trigonal Fe3Zn2Sn (P-3m1, no. 164)
functional: PET-OMat-S (machine-learned potential)
formation energy per atom: 0.2 eV/atom

tetragonal Ti2Ni2In (P4/mbm, no. 127)
functional: OFR2
formation energy per atom: -0.4 eV/atom

CaCu4P2 (Cmmm)
functional: DFT (LDA)
remark: doubtful: it includes the strain energy of another functional's geometry
formation energy per atom: -0.5 eV/atom

Er3PbB (Pm-3m)
functional: DFT-r2SCAN
formation energy per atom: -0.8 eV/atom

RbIn3I4 (Cmmm)
functional: WC
formation energy per atom: -0.8 eV/atom

Li2TaBiSe6 (R-3)
functional: DFT-r2SCAN
formation energy per atom: -0.7 eV/atom

monoclinic Au2AgCu2In2 (C2/m, no. 12)
functional: DFT (LDA)
remark: doubtful: it includes the strain energy of another functional's geometry
formation energy per atom: 0.0 eV/atom

rhombohedral WC2 (R-3m, no. 166)
functional: PET-OMat-S (machine-learned potential)
formation energy per atom: 1.0 eV/atom

cubic Mn6FeGaO2 (Fm-3m, no. 225)
functional: DFT-HSE06
remark: doubtful: it includes the strain energy of another functional's geometry
formation energy per atom: -0.2 eV/atom

Ba3SrCu2O6 (C2)
functional: DFT-r2SCAN
formation energy per atom: -2.2 eV/atom

W2Nb2C3 (C2/m)
functional: DFT-r2SCAN
formation energy per atom: -0.3 eV/atom

Nb2V2C3N (R-3m)
functional: DFT-HSE06
formation energy per atom: -0.7 eV/atom

monoclinic MnRuSi (Cm, no. 8)
functional: DFT-PBEsol
formation energy per atom: -0.5 eV/atom

tetragonal NbCrF6 (P4/mmm, no. 123)
functional: DFT-PBEsol
remark: doubtful
formation energy per atom: -2.6 eV/atom

tetragonal Ag4Pt4Bi (I4/mmm, no. 139)
functional: DFT-HSE06
formation energy per atom: 0.0 eV/atom

hexagonal Ti2ZrRuN4 (P-6m2, no. 187)
functional: DFT-PBEsol
formation energy per atom: -1.0 eV/atom

trigonal ScGaAlN3 (P3m1, no. 156)
functional: r2SCAN+rVV10
formation energy per atom: -1.3 eV/atom

HfTiZr2O8 (C2)
functional: r2SCAN+D3(BJ)
formation energy per atom: -3.5 eV/atom

cubic BaYPd4 (F-43m, no. 216)
functional: r2SCAN-L
formation energy per atom: -0.6 eV/atom

tetragonal KLiWO4 (lithium potassium tungstate) (I-4, no. 82)
functional: WC
formation energy per atom: -2.3 eV/atom

trigonal Ge9C7 (P3m1, no. 156)
functional: DFT-HSE06
remark: doubtful: it includes the strain energy of another functional's geometry
formation energy per atom: 0.8 eV/atom

tetragonal La2Al4Si4ON (P4/mmm, no. 123)
functional: DFT-r2SCAN
remark: doubtful: it relaxed to a cell whose proportions differ from the given one's by over 8%
formation energy per atom: -0.6 eV/atom

tetragonal Pb2CaNAs (P4/mmm, no. 123)
functional: BEEF-vdW
formation energy per atom: -0.1 eV/atom

tetragonal V2RhCo (P4/mmm, no. 123)
functional: SCAN+rVV10
remark: doubtful: it includes the strain energy of another functional's geometry
formation energy per atom: -0.3 eV/atom

orthorhombic BaLaCuS3 (Cmcm, no. 63)
functional: DFT-r2SCAN
formation energy per atom: -2.0 eV/atom

Cs3LuF6 (Fm-3m)
functional: WC
formation energy per atom: -3.3 eV/atom

Rh2MnSe6 (C2/m)
functional: DFT-r2SCAN
remark: doubtful: it includes the strain energy of another functional's geometry
formation energy per atom: -0.5 eV/atom

orthorhombic Ti2P (Pnma, no. 62)
functional: AM05
remark: doubtful: it includes the strain energy of another functional's geometry
formation energy per atom: -1.2 eV/atom

TiCr2MnO8 (Cm)
functional: DFT-r2SCAN
formation energy per atom: -2.3 eV/atom

TiMoCN (P4/mmm)
functional: DFT-r2SCAN
formation energy per atom: -0.8 eV/atom

cubic Be4FeSn (F-43m, no. 216)
functional: LAK
formation energy per atom: 0.2 eV/atom

RbFeF6 (R-3)
functional: DFT-PBEsol
formation energy per atom: -2.2 eV/atom